{"formula": "Br2 I4 In1 Na1 Sr2", "sg": "P1, No. 1", "xc": "GGA-PBEsol", "CBM effective mass [m_0]": 0.88}